First-principles data

Task: estimate the PET-OMat-S (machine-learned potential) result for the neutral Nb vacancy in Al1 Co1 Nb1 Ni1 (space group F-43m) (32-atom cell, from the pure elements).
Answer: formation enthalpy 1.0 eV